First-principles data

PBEsol run on tetragonal (P42/nmc) ZrO2 with Zn on 6.25% of the cation sites and Mo on 6.25% of the cation sites, stress-free, one quasi-random Zr28Zn2Mo2O64 cell (remark: the same calculation in r2SCAN+rVV10 missed its lab check; the tetragonal cell is distorted, and is tetragonal only on average; the cell is held, and may deform if free) finished: average clamped static dielectric constant = 40.2, smallest eigenvalue of the static ε_r tensor at zero strain change = 22.6, intermediate principal static dielectric constant at constant strain = 42.3, largest principal low-frequency dielectric constant, clamped (fixed strain) = 55.6
optB88-vdW on rev-vdW-DF2 geometries run on clean Ti(0001), ordered monolayer of the phosphonic acid C8H19O3P (R-PO(OH)2 → RPO3H* + ½ H2, R = octyl) (remark: not checked against measurements; r2SCAN+rVV10's magnetism here may be an artefact; a small difference, which magnifies errors; at one density or more, without spin, though the layer may be magnetic; at one density or more, a packing with broken molecules is lower, so the layer may not last) finished: differential reaction energy per molecule from 3.85 to 4.49 molecules/nm² (negative = favorable) = -5.3 eV
r²SCAN on HSE06 geometries run on 3C-SiC, silicon-site magnesium, 3C polytype, charge 0, spin 1, about C3v symmetry, nucleus: C with 3 Si at 1.84 to 1.86 Å and 1 Mg at 2.14 Å, with the most spin, mean of 3 alike (remark: in a test radical the isotropic part was over 25% off the all-electron value) finished: isotropic HFCC for ¹³C = 30.0 MHz, dipolar part of the ¹³C hyperfine interaction, (A∥ − A_iso)/2 = 19.2 MHz
PBE0-D3(BJ)/SMD//B3LYP-D4 run on reaction of H3PO4 with TaO(OH)2–OTaO(OH)2 (model compound for Ta2O5) that cleaves the Ta–O linkage in aqueous solution, 4 further explicit waters, etchant at 1 mol/L, an alternative to the lowest path found, a path on which the metal first binds the new group (remark: this method missed its lab check; the vibrations don't confirm a saddle; the metal has fewer neighbors than in many solids, so may react far more easily than its film; the metal may hold too few waters; ωB97M-V's barriers on metals are below measured ones; forms with a further bridge, which can be much lower, were left out) finished: ΔG‡ at 25 °C (maximum rise in G from the reactants or any prior minimum) = 57.3 kJ/mol
RPBE//rev-vdW-DF2 run on reaction Rh(acac)(cod)* → Rh(cod)* + acac* on Rh(111) precovered with 10.2 Si per nm², 1.57 nm² cell, acac: acetylacetonate, cod: 1,5-cyclooctadiene (remark: only an estimate, as no saddle converged; it binds differently on the clean surface; the clean surface's value is doubtful) finished: ΔE_a,app (covered − clean), with gas-phase reference states = -1.68 eV
r2SCAN run on V_O + H near the interface of a-HfO2 on a-Al2O3, 0.1 Å into the amorphous Al2O3 from interface 1 (remark: one site in one model; a lower structure may be missing; the passivant doesn't stay bonded at the defect; its depth differs with its charge; not checked against measurements) finished: energy change on passivation, atoms exchanged with H2 molecules, Fermi level at midgap of amorphous HfO2 (negative if exothermic) = -0.27 eV
r²SCAN with a full core hole run on amorphous In-Ga-Zn-O (In:Ga:Zn = 3:1:2), O atom (of a hydroxyl; neighbours In at 2.25 Å (which has 5 O), In at 2.27 Å (5 O), In at 2.51 Å (7 O); H at 0.979 Å; 0.98 Å from the defect) at interstitial H (charge +1; as a hydroxyl; nearest metals Zn at 2.5 Å, In at 2.5 Å, In at 2.8 Å, In at 2.9 Å and Ga at 2.9 Å), 1 eV broadening, energy scale calibrated to ZnO's measured peak (remark: such values missed their lab check; a learned potential made the glass) finished: onset energy of the oxygen K-edge NEXAFS spectrum at the 0.25 Mb level = 532.72 eV, center of gravity of the O K-edge absorption from 528 to 548 eV = 538.96 eV, location of the 1st of 2 maxima in the O K-edge absorption cross-section = 535.3 eV, O K-edge NEXAFS peak energy (2nd peak out of 2) = 538.9 eV
PBEsol ΔSCF on r²SCAN geometries run on GaN, vacancy-indium pair (V_Ga–In_Ga), charge -3, atom: N with 2 Ga at 1.84 Å and 1 In at 2.03 Å, 2.0 Å from the defect (remark: such values missed their lab check) finished: N 1s core-level shift relative to the perfect crystal = -2.57 eV